Simulation summary

[HSEsol] Sc5Co4Ga in P4/mmm, (110) surface plane, 6.6 Å thick film: net magnetization = 0.3 μB per atom